Computed values

According to r2SCAN meta-GGA, Sb_Cd (site 2 of 6) in Cd₃ZnS₃Te (space group P1, #1) (1 of 12 replaced) has a net spin magnetic moment per cell of 1 μ_B and a maximum spin magnetic moment on a single atom of 0.315 μ_B.
At the DFT (PBEsol) level, Fe substituting for Mn in LaMn2SiN (space group Cmcm) (1 in 12) (remark: not the ground state) shows an a of 3.817 Å, a cell length b of 10.63 Å, a unit-cell parameter c of 6.910 Å, an avg. dopant–NN distance of 1.794 Å and a volumetric strain based on volume per atom of -0.266 %.
At the r²SCAN+SOC level, Nb substituting for Hf (site 2 of 2) in Hf4GaSnN2 (space group P-6m2) (1 in 16) shows a mean density of states in a window of roughly ±0.4 eV centred on EF of 0.356 states/eV per atom.
At the HLE17 level, As (space group Imma, #74) shows a mean density of states in a window of roughly ±0.4 eV centred on EF of 0.090 states/eV per atom.
At the DFT (PBEsol) level, Vac_P× in RhAgP₂O₈ (space group C2/m, #12) (supercell of 36 atoms) shows a mean density of states in a window of roughly ±0.4 eV centred on EF of 0.389 states/eV per atom, a DOS spin polarization near EF of 4.31 %, a net spin magnetic moment per cell of 1.264 μ_B and a maximum spin magnetic moment on a single atom of 0.510 μ_B.
According to DFT (PBEsol), Li_Hg in ordered Mg₀.₅Hg₀.₅Se (space group P2₁/m, #11) (x_Li = 12.5%) has a calculated width of the largest electronic gap close to EF of 0.381 eV and a calculated occupied-unoccupied gap of 0.000 eV.
At the DFT (PBEsol) level, MnFeCo₄Ni₄ (space group Pmm2, #25) (remark: doubtful) shows a bulk modulus of 222 GPa.
At the r²SCAN+D3(BJ)-ATM level, a two-dimensional (2D) nanosheet of NbWMoSe₆ (space group Cm, #8) (1 monolayer) shows a mean density of states in a window of roughly ±0.2 eV centred on EF of 0.473 states/eV per atom.
According to PET-OMAD-S (machine-learned potential), Hf₂NbPd₁₅Si₃ (space group Cmmm, #65) has an E_form of -0.75 eV per atom.
At the r2SCAN meta-GGA level, a two-dimensional (2D) nanosheet of ZrTaSn₂Se₈ (space group P2/m, #10) (1 monolayer) (remark: doubtful: it includes the strain energy of another functional's geometry) shows an E_form of -0.78 eV per atom.
At the PET-OMAD-S (machine-learned potential) level, the (100) facet of BaPd₂InGe (space group P4/nmm, #129) (film 9.0 angstroms in thickness) shows an E_surf of 0.73 J/m^2.
At the DFT (PBEsol) level, the (010) facet of RuNiCu (space group Imm2, #44) (film 5.4 angstroms in thickness) shows a mean density of states in a window of roughly ±0.2 eV centred on EF of 1.314 states/eV per atom, a DOS spin polarization near EF of -21.42 % and a maximum spin magnetic moment on a single atom of 0.713 μ_B.
At the HSE06 hybrid DFT level, In₂Al₂GaP₄As (space group Imm2, #44) shows an average volume per atom of 22.8 Å^3/atom.
At the DFT-LDA level, Tiᵢ× in Ti₃GaC (space group Cmmm, #65) (supercell of 30 atoms) (remark: doubtful: the average over energy may be far from the value at the Fermi level itself, and can even change the other way) shows a mean density of states in a window of roughly ±0.4 eV centred on EF of 0.703 states/eV per atom.
According to DD-r²SCANH, catangasite (Ca₃Ga₃Si₂TaO₁₄) has a calculated width of the largest electronic gap close to EF of 7.555 eV and a calculated occupied-unoccupied gap of 7.555 eV.
At the r2SCAN meta-GGA level, Mg₃Y₃Rh₂Zn (space group P31m, #157) shows a mean density of states in a window of roughly ±0.4 eV centred on EF of 0.615 states/eV per atom.
At the TM level, the (100) facet of V-phase Sc₂AlSi₂ (film 9.8 angstroms in thickness) (remark: doubtful) shows a mean density of states in a window of roughly ±0.2 eV centred on EF of 0.624 states/eV per atom.
According to HSE06 hybrid DFT, the (110) surface of Hf5Co4Zn (space group P4/mmm) (4.4 Å film) (remark: doubtful: it includes the strain energy of another functional's geometry) has an E_surf of 2.19 J/m^2.
At the r2SCAN meta-GGA level, Sc3CoIn3Ge2 (space group P31m) shows an a of 7.037 Å and a unit-cell parameter c of 4.029 Å.
At the r2SCAN meta-GGA level, the (010) surface of CaGa4 (space group C2/m) (6.1 Å film) (remark: doubtful) shows a work function Φ of 3.80 eV.
At the HISS level, FeCoNi₆ (space group Cmcm, #63) shows a maximum spin magnetic moment on a single atom of 3.422 μ_B.
At the GFN1-xTB (tight binding) level, Ti₃Se₄ (space group P6₃/m, #176) shows a mean density of states in a window of roughly ±0.4 eV centred on EF of 2.852 states/eV per atom.
At the HISS+SOC level, the (112̄0) facet of TaNb₂VC₂ (space group P3m1, #156) (film 6.1 angstroms in thickness) (remark: doubtful) shows a work function Φ of 3.29 eV.
According to HSE06 hybrid DFT, the (101) facet of CoNi₅ (space group P4/mmm, #123) (film 11.9 angstroms in thickness) (remark: doubtful: the cells may be in different spin or electronic states, so their differences needn't come from the stated change) has a net magnetization of 1.06 μB/atom.
At the DFT (PBEsol) level, I_Se (site 1 of 3) in BaYBSe₄ (space group P2₁/m, #11) (1 of 16 replaced) shows a net spin magnetic moment per cell of 1 μ_B and a maximum spin magnetic moment on a single atom of 0.215 μ_B.
According to DD-r²SCANH, UI₂O₈ (space group P2₁/c, #14) has a calculated width of the largest electronic gap close to EF of 4.677 eV and a calculated occupied-unoccupied gap of 4.677 eV.
At the r2SCAN meta-GGA level, Pb_Al in AlVO₄ (space group F4̄3m, #216) (1 of 8 replaced) shows an average distance from the impurity site to the 4 nearest atoms of 2.204 Å and a volumetric strain based on volume per atom of -6.726 %.
At the r2SCAN meta-GGA level, C_S (3-fold site) in chalcostibite CuSbS₂ (x_C = 12.5%) (remark: doubtful: the cells may differ in a second way, such as a distortion that only some of them made, so their differences needn't come from the stated change) shows an average distance from the impurity site to the 3 nearest atoms of 2.060 Å and a volumetric strain based on volume per atom of -4.583 %.
According to HISS, the (010) facet of TaW₃Mo₄ (space group Immm, #71) (film 8.9 angstroms in thickness) has a work function Φ of 4.87 eV.
At the HSE06 hybrid DFT level, Vac_N× in Sc₃N₂ (space group P3̄m1, #164) (supercell of 35 atoms, under scandium-rich conditions) (remark: doubtful: it includes the strain energy of another functional's geometry) shows a formation energy of 0.63 eV.
At the DFT (PBEsol) level, Co_Ru (next to 8 Al, 2 Ni and 4 Ru) in Ru₅Ni₂Al₇ (space group P4/mmm, #123) (x_Co = 10%) shows an a of 2.956 Å, a unit-cell parameter c of 20.30 Å, an average distance from the impurity site to the 14 nearest atoms of 2.681 Å and a volumetric strain based on volume per atom of -1.082 %.
According to r²SCAN+rVV10, PdPtSi₂S₆ (space group Cm, #8) has an E_form of -0.69 eV per atom.